Relaxed structures from a DFT study of these cases:
- B on Si's site with added H near the interface of HfO2 on Si(001)
- B on Si's site near the interface of HfO2 on Si(001)

They can include metastable forms and reference structures, such as a clean host or a free molecule. Learned potentials proposed many of the starting structures, and made any amorphous part.

A periodic cell (BH4Hf39O90Si103, charge +1), relaxed in HSE06:
237
Lattice="10.8885 0 0 0 10.8885 0 -0.3885 -0.5417 31.6355" pbc="T T T"
O 1.333 9.38 0.182
O 1.186 4.163 0.293
Si 7.64 8.405 0.417
Si 0.157 10.501 0.413
Si 5.362 10.72 0.444
Si 2.397 3.091 0.566
Si 5.823 4.988 0.748
Si 10.863 5.205 0.653
Si 2.384 8.244 0.715
Si 7.433 3.2 0.771
Si 1.222 1.339 1.692
Si 9.322 9.509 1.714
Si 6.521 1.356 1.863
Si 3.963 4.131 1.944
Si 9.296 4.055 1.934
Si 6.682 6.819 1.91
Si 3.92 9.528 1.895
Si 1.121 6.77 1.977
Si 8.006 0.011 3.124
Si 2.543 0.047 3.183
Si 10.715 2.633 3.151
Si 5.273 8.154 3.238
Si 10.618 8.18 3.212
Si 5.205 2.685 3.296
Si 2.575 5.474 3.279
Si 8.043 5.501 3.3
Si 9.342 1.342 4.547
Si 1.176 4.049 4.53
Si 6.654 9.548 4.533
Si 1.147 9.556 4.522
Si 3.857 1.349 4.637
Si 6.618 4.098 4.574
Si 3.898 6.842 4.627
Si 9.367 6.837 4.661
Si 5.278 -0.007 5.919
Si 10.689 0.001 5.92
Si 7.993 2.728 5.906
Si 10.747 5.435 5.925
Si 5.26 5.458 5.948
Si 2.508 8.208 5.921
Si 7.972 8.204 5.946
Si 2.505 2.732 5.952
Si 1.143 1.372 7.29
Si 6.624 1.373 7.28
Si 3.884 4.099 7.293
Si 9.355 4.093 7.264
Si 1.189 6.814 7.297
Si 6.617 6.84 7.293
Si 3.895 9.542 7.274
Si 9.335 9.547 7.303
Si 2.537 0.024 8.614
Si 5.253 2.736 8.633
Si 10.691 2.745 8.647
Si 8.001 5.471 8.607
Si 5.24 8.186 8.646
Si 10.695 8.176 8.64
Si 7.976 0.019 8.66
Si 2.548 5.464 8.667
Si 3.869 1.384 9.99
Si 9.331 1.397 10.007
Si 1.176 4.091 10.014
Si 6.628 4.127 9.951
Si 3.916 6.82 10.025
Si 9.343 6.811 10.003
Si 1.186 9.55 9.967
Si 6.583 9.559 10.014
Si 10.74 0.047 11.319
Si 7.956 2.784 11.326
Si 7.931 8.149 11.332
Si 2.539 8.204 11.334
Si 5.216 0.056 11.371
Si 2.53 2.727 11.386
Si 5.289 5.441 11.361
Si 10.724 5.466 11.366
Si 9.327 9.56 12.562
Si 6.532 1.511 12.691
Si 3.933 4.075 12.72
Si 9.337 4.107 12.696
Si 1.236 6.821 12.704
Si 3.848 9.573 12.724
Si 1.175 1.374 12.776
Si 6.605 6.793 12.767
Si 7.964 0.099 13.815
Si 10.68 8.213 13.906
Si 10.687 2.781 14.086
Si 8.009 5.418 14.114
Si 2.663 5.47 14.073
Si 5.182 8.18 14.054
Si 2.536 0.023 14.171
Si 5.208 2.792 14.237
Si 6.619 9.66 15.144
Si 9.211 1.384 15.297
Si 9.45 6.827 15.332
Si 1.166 4.222 15.38
Si 1.109 9.457 15.379
Si 3.903 1.316 15.637
Si 6.663 4.155 15.622
Si 3.944 6.839 15.583
Si 8.055 8.352 16.334
Si 10.303 -0.272 16.501
O 1.925 3.326 16.543
Si 1.978 7.675 16.632
Si 0.284 5.957 16.681
Si 5.528 0.026 16.777
Si 7.671 2.358 16.807
Si 5.824 6.019 16.934
B 2.727 2.343 16.988
O 6.856 7.431 17.142
O 9.13 9.482 17.129
O 6.611 1.174 17.29
O 10.615 0.38 17.985
H 8.392 2.847 18.002
H 2.182 8.118 18.028
O 5.037 9.919 18.015
O -0.059 5.444 18.175
O 2.675 2.034 18.314
O 5.667 5.915 18.561
Hf 5.931 8.001 19.167
Hf 9.267 10.198 19.243
O 7.719 8.932 19.3
Hf 1.052 1.378 19.456
O 1.686 10.265 19.535
O 3.87 7.89 19.624
O 5.962 3.277 19.726
Hf 3.67 10.006 19.73
O 10.638 2.831 19.752
O 8.581 6.14 19.835
O 8.123 0.835 19.87
Hf 10.126 4.835 19.929
O 4.528 0.977 20.124
Hf 4.091 3.1 20.318
O 10.122 8.724 20.253
O 2.564 4.457 20.481
Hf 6.846 4.949 20.484
O 10.521 0.363 20.732
O 8.536 3.75 20.654
O 5.466 9.534 20.668
O 6.545 7.126 20.821
Hf 6.386 0.518 20.895
O 2.145 1.899 21.064
O 4.851 5.044 21.162
Hf 3.318 6.54 21.16
Hf 8.452 7.811 21.177
Hf 9.217 1.979 21.361
O 0.384 5.244 21.494
Hf 0.857 9.544 21.474
O 1.516 7.608 21.582
O 2.94 10.031 21.639
O 7.606 9.855 21.856
O 7.292 1.844 22.158
O 4.19 2.773 22.306
Hf 1.656 3.754 22.259
O 9.156 6.3 22.397
O 4.374 7.579 22.387
O -0.21 2.773 22.536
O 6.943 4.871 22.537
O 5.277 0.282 22.723
Hf 3.244 0.798 22.766
O 10.151 8.68 22.775
Hf 5.69 8.953 22.85
O 3.023 5.349 22.939
Hf 0.174 6.719 22.999
O 1.065 -0.314 23.27
Hf 5.054 4.489 23.286
O 7.47 7.937 23.264
O 9.249 0.724 23.361
O 2.058 2.208 23.645
Hf 8.633 9.726 23.745
O 0.859 4.997 24.045
Hf 7.871 5.968 24.038
Hf 0.231 1.431 24.081
Hf 6.777 1.442 24.113
O 1.633 7.682 24.346
O 3.304 -0.313 24.512
O 6.061 3.223 24.468
O 5.772 5.979 24.527
O 6.753 10.302 24.483
O 9.945 6.619 24.831
O 4.996 8.551 24.792
Hf 2.621 5.947 24.953
O 3.709 4.213 25.106
O 8.575 4.39 25.219
Hf 1.666 9.528 25.294
O 0.276 2.813 25.533
O 5.118 1.297 25.576
O 8.02 1.475 25.749
O 8.955 9.575 25.698
O 0.743 0.36 25.789
Hf 10.537 4.753 25.771
O 7.679 7.015 25.859
Hf 4.787 10.241 25.932
Hf 5.709 7.208 26.152
Hf 4.405 2.96 26.437
O 1.429 5.616 26.541
O 3.671 6.798 26.48
Hf 9.448 7.725 26.587
Hf 7.81 3.256 26.842
O 0.389 8.649 26.758
O 3.072 9.458 26.807
O 5.952 4.165 26.921
O 6.247 9.154 27.06
Hf 8.044 -0.171 27.3
O 9.793 3.343 27.346
Hf 0.504 1.788 27.364
O 2.535 2.665 27.355
O 9.919 5.943 27.506
O 4.52 0.289 27.947
O 9.845 0.459 27.864
O 7.108 1.656 27.988
Hf 2.349 6.636 28.121
O 6.145 6.701 28.149
O 8.928 8.87 28.208
O 1.451 0.187 28.553
O 7.847 4.277 28.737
O 3.693 5.256 28.678
Hf -0.049 9.695 28.718
O 4.761 2.914 28.781
Hf 3.145 9.904 28.836
Hf 5.875 4.849 28.909
Hf 10.103 4.584 29.024
O 1.671 8.435 29.016
O 0.547 2.947 29.084
O 6.972 -0.468 29.181
Hf 2.516 3.597 29.172
O 1.22 5.335 29.174
Hf 6.387 8.462 29.207
Hf 5.672 1.13 29.282
O 4.408 8.428 29.254
O 7.504 7.375 30.532
O 10.218 10.243 30.525
O 4.446 -0.04 30.647
O 2.771 2.437 30.772
O 5.374 4.847 30.817
H 7.243 2.317 30.922
O 9.786 5.112 30.903
H 2.65 7.022 31.2
O 6.094 9.036 31.602

A periodic cell (BH4Hf39O90Si103, net moment 1 μB), relaxed in HSE06:
237
Lattice="10.8885 0 0 0 10.8885 0 -0.3885 -0.5417 31.6355" pbc="T T T"
O 1.339 9.333 0.187
O 1.191 4.121 0.307
Si 7.642 8.38 0.395
Si 0.174 10.466 0.41
Si 5.378 10.713 0.448
Si 2.412 3.058 0.555
Si 5.842 4.956 0.739
Si 10.875 5.171 0.664
Si 2.401 8.207 0.715
Si 7.455 3.166 0.775
Si 1.244 1.297 1.694
Si 9.336 9.465 1.704
Si 6.548 1.322 1.876
Si 9.314 4.014 1.948
Si 3.985 4.086 1.94
Si 6.703 6.784 1.905
Si 3.941 9.493 1.892
Si 1.147 6.727 1.985
Si 8.026 -0.04 3.129
Si 2.558 -0.002 3.189
Si 10.736 2.584 3.161
Si 5.288 8.107 3.24
Si 10.631 8.132 3.211
Si 5.221 2.64 3.3
Si 2.594 5.42 3.285
Si 8.055 5.457 3.307
Si 1.202 3.991 4.545
Si 1.163 9.5 4.528
Si 6.675 9.492 4.54
Si 3.88 1.293 4.642
Si 9.365 1.282 4.556
Si 6.634 4.044 4.583
Si 3.919 6.783 4.634
Si 9.389 6.785 4.667
Si 5.297 -0.068 5.929
Si 10.706 -0.064 5.934
Si 8.009 2.665 5.914
Si 10.763 5.374 5.936
Si 2.521 8.143 5.928
Si 2.532 2.667 5.968
Si 5.273 5.391 5.963
Si 7.992 8.143 5.958
Si 1.167 1.301 7.3
Si 6.646 1.304 7.296
Si 3.911 4.023 7.324
Si 9.373 4.025 7.274
Si 1.208 6.746 7.315
Si 6.639 6.766 7.299
Si 3.914 9.473 7.279
Si 9.358 9.476 7.327
Si 2.553 -0.057 8.626
Si 8.018 5.398 8.621
Si 5.254 8.103 8.646
Si 7.993 -0.054 8.681
Si 5.288 2.658 8.672
Si 10.711 2.671 8.652
Si 2.555 5.38 8.689
Si 10.714 8.097 8.672
Si 3.886 1.293 10.009
Si 9.366 1.32 10.02
Si 1.172 4.012 10.043
Si 6.679 4.049 9.994
Si 3.939 6.73 10.031
Si 9.356 6.721 10.033
Si 1.217 9.465 9.998
Si 6.6 9.459 10.018
Si -0.129 -0.037 11.34
Si 5.225 -0.069 11.373
Si 2.537 2.641 11.394
Si 8.042 2.72 11.372
Si 5.307 5.36 11.378
Si 10.712 5.369 11.423
Si 2.559 8.086 11.357
Si 7.94 8.055 11.358
Si 6.576 1.397 12.618
Si 9.349 9.462 12.577
Si 3.93 3.999 12.717
Si 1.239 6.717 12.738
Si 1.192 1.292 12.8
Si 6.628 6.688 12.806
Si 3.887 9.422 12.754
Si 9.393 4.015 12.853
Si 7.989 0.023 13.796
Si 10.675 8.106 13.944
Si 2.536 -0.111 14.142
Si 5.239 2.65 14.127
Si 2.647 5.36 14.114
Si 5.226 8.054 14.13
Si -0.057 2.701 14.247
Si 7.968 5.322 14.228
Si 6.687 9.568 15.138
Si 9.233 1.304 15.29
Si 9.464 6.723 15.4
Si 1.099 9.387 15.404
Si 3.952 1.195 15.473
Si 1.456 4.015 15.637
Si 6.52 3.983 15.62
Si 3.907 6.711 15.613
Si 8.124 8.321 16.436
Si 10.318 10.586 16.541
Si 1.971 7.599 16.633
Si 5.539 -0.037 16.734
Si 0.351 5.825 16.699
Si 7.656 2.271 16.763
Si 5.048 5.187 17.108
O 9.184 9.469 17.195
O 6.617 1.083 17.302
B 2.707 3.384 17.258
O 6.992 7.637 17.334
O 3.866 4.07 17.629
O 4.999 9.877 17.948
O 10.584 0.425 17.996
H 8.357 2.809 17.952
H 2.176 8.033 18.032
O 2.277 2.517 18.204
O -0.034 5.425 18.215
O 5.679 5.749 18.511
Hf 5.969 8.012 19.018
Hf 9.221 10.249 19.293
Hf 1.006 1.447 19.401
O 7.712 8.992 19.399
O 1.688 10.356 19.501
O 3.905 7.919 19.573
Hf 3.681 10.028 19.694
O 10.563 2.856 19.768
O 8.073 0.906 19.883
O 4.315 1.1 19.895
O 8.568 6.16 19.85
O 5.962 3.034 20.041
Hf 10.104 4.877 19.961
Hf 3.929 3.211 20.206
O 10.103 8.777 20.306
O 2.483 4.611 20.491
Hf 6.824 4.973 20.451
O 8.499 3.789 20.644
O 5.49 9.771 20.613
O 10.501 0.413 20.738
O 6.509 7.139 20.725
Hf 6.23 0.94 20.762
O 2.088 2.023 21.02
O 4.814 5.085 21.061
Hf 3.335 6.652 21.137
Hf 8.367 7.872 21.164
Hf 9.213 2.024 21.362
O 0.337 5.305 21.537
Hf 0.85 9.619 21.458
O 1.516 7.682 21.57
O 2.935 10.108 21.609
O 7.63 9.895 21.884
O 7.317 1.949 22.183
O 4.03 2.912 22.235
Hf 1.657 3.845 22.276
O 4.42 7.709 22.322
O 9.139 6.39 22.417
O -0.225 2.846 22.542
O 6.901 4.962 22.496
O 5.233 0.504 22.631
Hf 3.185 0.892 22.734
Hf 5.702 9.145 22.749
O 3.037 5.473 22.933
O 10.202 8.775 22.856
Hf 0.161 6.801 22.994
O 1.089 -0.202 23.239
Hf 5.01 4.559 23.221
O 7.414 7.982 23.243
O 9.24 0.78 23.384
O 2.032 2.289 23.658
Hf 8.622 9.776 23.711
Hf 7.841 6.032 24.018
Hf 0.208 1.509 24.076
Hf 6.772 1.513 24.093
O 0.867 5.075 24.056
O 1.638 7.757 24.344
O 5.956 3.261 24.402
O 6.673 10.381 24.41
O 3.312 -0.231 24.481
O 5.741 6.012 24.516
O 9.937 6.674 24.837
O 4.981 8.608 24.758
Hf 2.615 6.021 24.948
O 3.667 4.275 25.084
O 8.552 4.438 25.221
Hf 1.665 9.606 25.258
O 0.256 2.882 25.537
O 5.134 1.349 25.605
O 8.855 9.628 25.703
O 0.733 0.427 25.777
O 7.987 1.532 25.76
Hf 10.521 4.825 25.767
O 7.66 7.061 25.843
Hf 4.791 10.288 25.892
Hf 5.686 7.272 26.103
Hf 4.395 3.023 26.39
O 1.419 5.683 26.547
O 3.667 6.849 26.491
Hf 9.421 7.79 26.567
O 0.349 8.745 26.721
O 3.061 9.514 26.774
Hf 7.817 3.299 26.861
O 5.955 4.188 26.908
O 6.232 9.205 27.051
Hf 8.029 -0.124 27.316
O 2.529 2.709 27.341
Hf 0.499 1.842 27.353
O 9.796 3.404 27.358
O 9.909 6.009 27.512
O 9.841 0.51 27.861
O 4.517 0.319 27.95
O 7.127 1.705 28.032
Hf 2.352 6.667 28.122
O 6.122 6.738 28.121
O 8.918 8.918 28.211
O 1.45 0.23 28.543
O 7.841 4.332 28.743
O 3.694 5.286 28.683
Hf -0.054 9.737 28.687
O 4.751 2.949 28.774
Hf 3.135 9.938 28.794
Hf 5.868 4.888 28.894
Hf 10.112 4.637 29.023
O 1.657 8.467 28.981
O 0.552 2.986 29.083
O 6.954 -0.444 29.186
Hf 2.526 3.619 29.163
O 1.224 5.367 29.185
Hf 6.37 8.486 29.183
Hf 5.658 1.165 29.281
O 4.391 8.461 29.252
O 7.485 7.366 30.503
O 10.244 10.233 30.527
O 4.47 -0.014 30.672
O 2.775 2.433 30.755
O 5.385 4.832 30.814
H 7.278 2.281 30.933
O 9.796 5.098 30.924
H 2.661 6.989 31.194
O 6.101 9.022 31.606

A periodic cell (BH4Hf39O90Si103, charge -1), relaxed in HSE06:
237
Lattice="10.8885 0 0 0 10.8885 0 -0.3885 -0.5417 31.6355" pbc="T T T"
O 6.569 9.632 0.062
O 1.402 9.374 0.178
O 1.224 4.154 0.322
Si 7.679 8.414 0.42
Si 0.207 10.476 0.406
Si 5.495 10.801 0.548
Si 2.428 3.069 0.576
Si 5.883 4.964 0.744
Si 0.01 5.198 0.666
Si 2.462 8.255 0.728
Si 7.511 3.188 0.815
Si 1.26 1.316 1.712
Si 9.387 9.478 1.73
Si 4.023 4.096 1.947
Si 6.73 6.805 1.913
Si 3.994 9.549 1.913
Si 6.636 1.374 1.986
Si 9.354 4.054 1.984
Si 1.189 6.763 1.978
Si 2.588 0.029 3.214
Si 8.098 -0.023 3.187
Si 10.768 2.612 3.19
Si 10.68 8.153 3.235
Si 2.63 5.445 3.286
Si 8.081 5.493 3.334
Si 5.322 8.138 3.257
Si 5.257 2.682 3.351
Si 9.416 1.311 4.605
Si 1.24 4.023 4.565
Si 6.666 4.086 4.626
Si 3.95 6.81 4.648
Si 1.2 9.528 4.558
Si 6.713 9.514 4.571
Si 3.906 1.327 4.676
Si 9.421 6.816 4.693
Si 8.038 2.691 5.947
Si 5.327 -0.042 5.954
Si 10.749 -0.038 5.977
Si 2.56 2.703 6.005
Si 5.299 5.428 5.997
Si 10.793 5.4 5.96
Si 2.554 8.166 5.953
Si 8.026 8.171 5.994
Si 1.2 1.332 7.341
Si 6.672 1.331 7.327
Si 9.402 4.051 7.303
Si 1.235 6.774 7.343
Si 6.665 6.798 7.335
Si 3.943 9.499 7.307
Si 3.937 4.062 7.364
Si 9.387 9.508 7.363
Si 8.04 5.419 8.649
Si 2.583 -0.032 8.661
Si 8.017 -0.025 8.719
Si 5.308 2.681 8.703
Si 10.734 2.698 8.689
Si 2.581 5.422 8.733
Si 5.279 8.134 8.682
Si 10.742 8.124 8.704
Si 3.911 1.313 10.047
Si 6.693 4.074 10.022
Si 1.241 9.495 10.034
Si 9.384 1.351 10.063
Si 1.201 4.038 10.074
Si 9.378 6.745 10.056
Si 3.957 6.783 10.085
Si 6.62 9.488 10.056
Si 5.239 -0.051 11.42
Si -0.102 -0.007 11.379
Si 2.56 2.663 11.429
Si 8.041 2.741 11.408
Si 5.32 5.384 11.409
Si 10.733 5.395 11.443
Si 2.583 8.149 11.427
Si 7.96 8.075 11.382
Si 9.367 9.484 12.597
Si 6.573 1.421 12.666
Si 1.218 1.319 12.847
Si 3.949 4.02 12.756
Si 1.258 6.74 12.764
Si 6.639 6.715 12.83
Si 9.405 4.041 12.861
Si 3.891 9.496 12.858
Si 7.99 0.026 13.813
Si 10.699 8.135 13.962
Si 2.626 5.35 14.142
Si 5.235 2.658 14.18
Si 7.997 5.352 14.233
Si 5.226 8.053 14.171
Si 2.587 0.019 14.281
Si -0.045 2.745 14.254
Si 6.672 9.588 15.164
Si 9.259 1.311 15.278
Si 9.493 6.741 15.411
Si 1.135 9.409 15.421
Si 6.57 3.992 15.611
Si 3.912 6.668 15.645
Si 3.878 1.448 15.739
Si 1.495 3.965 15.687
Si 8.12 8.32 16.422
Si 10.323 10.577 16.528
Si 1.977 7.588 16.634
Si 5.517 0.016 16.733
Si 0.378 5.796 16.683
Si 7.69 2.268 16.759
B 2.965 2.955 17.053
Si 5.064 5.094 17.117
O 9.181 9.468 17.187
O 6.661 1.079 17.314
O 6.992 7.625 17.323
O 3.979 3.906 17.637
H 8.395 2.814 17.943
O 10.571 0.422 17.986
H 2.152 8.017 18.04
O 5.004 9.889 17.952
O 2.367 2.361 18.216
O -0.043 5.44 18.206
O 5.699 5.707 18.505
Hf 5.961 8.01 18.99
Hf 1.01 1.425 19.35
Hf 9.211 10.234 19.271
O 7.698 8.984 19.389
O 3.894 7.899 19.548
O 1.664 10.314 19.488
O 10.565 2.843 19.74
Hf 3.662 10.005 19.666
O 8.554 6.153 19.832
O 8.058 0.887 19.858
O 4.287 1.072 19.909
Hf 10.093 4.862 19.923
O 5.927 3.009 20.01
Hf 3.879 3.188 20.049
O 10.09 8.749 20.275
O 2.45 4.583 20.442
Hf 6.794 4.964 20.392
O 8.473 3.769 20.575
O 5.466 9.754 20.603
O 10.477 0.385 20.726
Hf 6.211 0.948 20.728
O 6.492 7.135 20.705
O 2.058 1.99 20.996
O 4.783 5.074 21.002
Hf 3.314 6.622 21.093
Hf 8.36 7.844 21.138
Hf 9.204 2.018 21.306
Hf 0.828 9.591 21.422
O 0.318 5.272 21.513
O 1.488 7.654 21.544
O 2.911 10.096 21.593
O 7.606 9.87 21.875
O 7.318 1.946 22.14
O 3.985 2.911 22.163
Hf 1.653 3.802 22.223
O 4.389 7.681 22.287
O 6.867 4.955 22.446
O 9.11 6.348 22.399
O -0.244 2.812 22.517
O 5.237 0.515 22.605
Hf 3.197 0.907 22.661
Hf 5.68 9.111 22.701
O 10.151 8.727 22.819
O 3.012 5.439 22.897
Hf 0.134 6.76 22.963
O 1.025 -0.279 23.245
Hf 4.986 4.517 23.154
O 7.381 7.952 23.231
O 9.192 0.759 23.394
O 2.011 2.243 23.625
Hf 8.595 9.742 23.684
Hf 0.185 1.473 24.042
Hf 6.778 1.496 24.041
O 0.839 5.037 24.028
Hf 7.793 6 23.985
O 5.969 3.239 24.322
O 1.612 7.709 24.316
O 3.295 -0.246 24.426
O 6.622 10.361 24.398
O 5.691 5.976 24.486
O 4.951 8.567 24.719
O 9.902 6.64 24.814
Hf 2.591 5.965 24.905
O 3.636 4.214 25.058
O 8.512 4.406 25.188
Hf 1.634 9.586 25.168
O 0.212 2.844 25.507
O 5.115 1.352 25.578
Hf 10.477 4.787 25.73
O 8.804 9.592 25.68
O 0.724 0.404 25.757
O 7.953 1.504 25.75
O 7.615 7.01 25.837
Hf 4.798 10.273 25.811
Hf 5.64 7.239 26.074
Hf 4.336 2.982 26.396
O 1.381 5.608 26.504
O 3.624 6.79 26.474
Hf 9.387 7.759 26.532
O 0.309 8.725 26.669
O 3.055 9.451 26.684
Hf 7.765 3.28 26.832
O 5.901 4.165 26.882
O 6.189 9.181 27.02
Hf 7.989 -0.13 27.28
Hf 0.454 1.812 27.322
O 2.471 2.674 27.336
O 9.75 3.371 27.331
O 9.885 5.979 27.489
O 9.81 0.467 27.84
O 4.468 0.31 27.918
O 7.115 1.707 28.024
Hf 2.263 6.583 28.069
O 6.035 6.734 28.127
O 8.886 8.876 28.192
O 1.414 0.184 28.511
Hf 3.073 9.873 28.632
O 7.798 4.338 28.713
O 3.63 5.256 28.696
Hf -0.103 9.696 28.66
O 4.7 2.934 28.752
Hf 5.809 4.868 28.873
O 1.627 8.396 28.905
Hf 10.045 4.598 29.004
O 6.943 -0.451 29.132
O 0.49 2.937 29.073
Hf 2.462 3.575 29.165
O 1.16 5.311 29.166
Hf 6.373 8.487 29.165
Hf 5.618 1.143 29.258
O 4.423 8.608 29.36
O 7.481 7.403 30.519
O 10.25 10.197 30.518
O 4.674 0.186 30.83
O 2.746 2.413 30.756
O 5.409 4.811 30.809
O 9.792 5.072 30.919
H 7.354 2.272 30.991
H 2.721 7.029 31.21

A periodic cell (BH5Hf39O90Si103), relaxed in r2SCAN:
238
Lattice="10.8885 0 0 0 10.8885 0 -0.3885 -0.5417 31.6355" pbc="T T T"
O 1.333 9.322 0.159
O 1.201 4.125 0.27
Si 7.643 8.364 0.37
Si 0.17 10.458 0.401
Si 5.367 10.699 0.423
Si 2.417 3.051 0.529
Si 7.457 3.155 0.729
Si 5.839 4.95 0.717
Si 10.878 5.165 0.651
Si 2.401 8.194 0.679
Si 1.25 1.288 1.673
Si 9.334 9.45 1.687
Si 6.55 1.312 1.841
Si 9.316 3.996 1.923
Si 3.987 4.076 1.921
Si 6.708 6.77 1.888
Si 3.941 9.474 1.869
Si 1.155 6.719 1.966
Si 8.025 -0.05 3.108
Si 10.74 2.573 3.144
Si 2.563 -0.016 3.169
Si 5.293 8.095 3.222
Si 10.638 8.122 3.195
Si 5.229 2.629 3.28
Si 2.599 5.41 3.27
Si 8.062 5.442 3.29
Si 9.37 1.269 4.54
Si 1.207 3.981 4.532
Si 1.169 9.49 4.516
Si 6.679 9.482 4.526
Si 3.889 1.278 4.622
Si 6.641 4.031 4.571
Si 3.926 6.771 4.621
Si 9.397 6.77 4.651
Si 5.305 -0.078 5.918
Si 10.713 -0.074 5.924
Si 8.018 2.654 5.905
Si 10.77 5.364 5.929
Si 2.53 8.133 5.918
Si 8.001 8.132 5.944
Si 2.542 2.653 5.952
Si 5.282 5.38 5.953
Si 1.177 1.292 7.292
Si 6.656 1.292 7.29
Si 3.92 4.008 7.313
Si 9.381 4.014 7.269
Si 1.218 6.736 7.308
Si 6.65 6.755 7.291
Si 3.924 9.463 7.272
Si 9.369 9.464 7.317
Si 2.565 -0.064 8.623
Si 10.723 2.662 8.649
Si 8.028 5.388 8.621
Si 5.266 8.092 8.641
Si 8.006 -0.066 8.675
Si 5.3 2.648 8.668
Si 2.566 5.365 8.68
Si 10.726 8.089 8.67
Si 3.898 1.286 10.009
Si 9.378 1.31 10.018
Si 1.184 4.005 10.044
Si 6.69 4.038 9.998
Si 3.952 6.711 10.022
Si 9.369 6.712 10.034
Si 6.617 9.447 10.014
Si 1.232 9.458 9.998
Si -0.112 -0.04 11.344
Si 2.572 8.063 11.347
Si 5.243 -0.078 11.367
Si 2.551 2.638 11.4
Si 8.06 2.711 11.377
Si 5.319 5.349 11.387
Si 10.725 5.362 11.431
Si 7.956 8.046 11.364
Si 6.595 1.387 12.623
Si 9.369 9.457 12.581
Si 3.936 3.996 12.738
Si 1.253 6.712 12.75
Si 3.911 9.389 12.73
Si 1.208 1.293 12.811
Si 6.646 6.672 12.815
Si 9.412 4.006 12.867
Si 8.016 0.02 13.802
Si 10.687 8.102 13.959
Si 2.55 -0.164 14.097
Si 5.269 2.645 14.126
Si 2.66 5.366 14.142
Si 5.252 8.048 14.135
Si 7.984 5.31 14.248
Si -0.034 2.705 14.28
Si 6.739 9.541 15.142
Si 9.242 1.308 15.306
Si 4.021 1.088 15.417
Si 9.475 6.722 15.421
Si 1.113 9.394 15.417
Si 3.922 6.734 15.635
Si 6.528 3.976 15.651
Si 1.437 4.074 15.691
H 3.121 1.881 16.286
Si 8.15 8.308 16.452
Si 10.331 10.597 16.556
Si 5.593 -0.091 16.729
Si 0.347 5.867 16.736
Si 1.984 7.624 16.666
Si 7.665 2.262 16.795
Si 5.06 5.213 17.13
O 9.206 9.466 17.211
O 6.63 1.061 17.329
B 2.657 3.493 17.34
O 7.003 7.629 17.342
O 3.861 4.127 17.678
O 10.583 0.452 18.008
H 8.369 2.802 17.984
O 5.013 9.848 17.951
H 2.184 8.076 18.061
O 2.251 2.634 18.314
O -0.022 5.459 18.258
O 5.699 5.77 18.534
Hf 5.967 8.021 19.019
Hf 9.212 10.265 19.302
Hf 0.987 1.466 19.431
O 7.702 9.014 19.394
O 1.675 10.369 19.507
O 3.9 7.92 19.582
Hf 3.67 10.033 19.691
O 10.539 2.872 19.782
O 8.549 6.182 19.843
O 8.058 0.928 19.882
O 4.29 1.111 19.861
O 5.942 3.051 20.018
Hf 10.087 4.898 19.985
Hf 3.9 3.227 20.186
O 10.1 8.787 20.306
Hf 6.808 4.995 20.443
O 2.459 4.627 20.503
O 5.48 9.792 20.616
Hf 6.208 0.971 20.746
O 8.475 3.807 20.656
O 6.496 7.17 20.749
O 10.484 0.427 20.758
O 2.067 2.022 21.05
O 4.798 5.101 21.054
Hf 3.323 6.665 21.142
Hf 8.361 7.893 21.173
Hf 9.193 2.041 21.375
Hf 0.845 9.632 21.464
O 0.326 5.32 21.555
O 1.507 7.695 21.575
O 2.934 10.117 21.613
O 7.636 9.906 21.878
O 7.289 1.977 22.174
O 4.024 2.92 22.228
Hf 1.649 3.859 22.292
O 4.405 7.724 22.332
O 9.128 6.397 22.413
O 6.887 4.98 22.493
O 5.223 0.519 22.626
O -0.241 2.866 22.554
Hf 3.178 0.907 22.741
Hf 5.695 9.16 22.741
O 3.028 5.482 22.942
O 10.191 8.787 22.861
Hf 0.152 6.814 23.002
O 1.071 -0.19 23.243
Hf 5.001 4.564 23.219
O 7.404 7.998 23.254
O 9.208 0.807 23.389
O 2.025 2.303 23.679
Hf 8.615 9.791 23.717
Hf 7.826 6.045 24.015
Hf 0.194 1.523 24.083
Hf 6.775 1.526 24.087
O 0.857 5.083 24.063
O 1.633 7.77 24.348
O 5.968 3.28 24.399
O 6.662 10.394 24.41
O 3.295 -0.213 24.487
O 5.718 6.027 24.513
O 9.928 6.694 24.84
O 4.963 8.627 24.754
Hf 2.613 6.032 24.956
O 3.655 4.276 25.093
O 8.542 4.452 25.213
Hf 1.652 9.615 25.266
O 0.246 2.898 25.54
O 5.127 1.367 25.596
O 8.847 9.647 25.709
O 0.711 0.435 25.786
O 7.987 1.545 25.761
Hf 10.511 4.841 25.77
O 7.646 7.071 25.845
Hf 4.778 10.306 25.894
Hf 5.67 7.291 26.095
Hf 4.382 3.028 26.405
O 3.659 6.866 26.497
O 1.407 5.696 26.554
Hf 9.401 7.803 26.574
O 0.339 8.748 26.729
Hf 7.799 3.315 26.848
O 3.047 9.524 26.782
O 5.942 4.216 26.895
O 6.227 9.232 27.049
Hf 8.006 -0.107 27.317
O 2.507 2.722 27.341
Hf 0.478 1.856 27.359
O 9.775 3.412 27.359
O 9.889 6.024 27.515
O 4.494 0.347 27.945
O 9.818 0.526 27.869
O 7.095 1.726 28.022
Hf 2.339 6.693 28.13
O 6.116 6.758 28.11
O 8.892 8.928 28.22
O 1.434 0.248 28.547
O 7.828 4.349 28.744
O 3.679 5.31 28.686
Hf -0.069 9.749 28.686
O 4.734 2.974 28.759
Hf 3.123 9.956 28.809
Hf 5.86 4.914 28.881
Hf 10.092 4.651 29.023
O 1.641 8.489 28.998
O 0.532 2.999 29.093
O 6.934 -0.42 29.195
Hf 2.51 3.639 29.158
O 1.202 5.391 29.188
O 4.377 8.461 29.236
Hf 6.363 8.5 29.179
Hf 5.635 1.19 29.283
O 7.487 7.348 30.475
O 10.222 10.239 30.523
O 4.434 -0.027 30.653
O 2.787 2.423 30.727
O 5.366 4.854 30.8
H 7.275 2.274 30.884
O 9.776 5.11 30.926
H 2.66 6.977 31.155
O 6.094 9.007 31.568
